Calculated properties

AlGdO₃ perovskite (Pnma) / LAK (remark: in its own antiferromagnetic order) / magnetic moment per atom 0.00 μB per atom